Ba$_{2}$TiNbO$_{6}$ in P4/mmm was studied in SCAN, where its DOS within ~0.4 eV of E$_{F}$ equals 0.208 states/eV per atom.
Y$_{2}$HfPt$_{3}$Si$_{4}$ in P$\bar{4}$m2 was studied in GGA-PBEsol (remark: doubtful: it relaxed to a cell whose proportions differ from the given one's by over 8%), where its DOS within ~0.4 eV of E$_{F}$ equals 0.348 states/eV per atom.
Within SOGGA, Bi$_{2}$O$_{2}$Te in I4/mmm is found to have a DOS within ~0.4 eV of E$_{F}$ of 0.075 states/eV per atom.
N$_{\mathrm{C}}$ (site 6 of 6) in Ge$_{3}$Si$_{5}$C$_{6}$ in P1 (1 in 12) was studied in HSE (remark: doubtful: the cell isn't fully relaxed), where its DOS within ~0.4 eV of E$_{F}$ equals 0.057 states/eV per atom.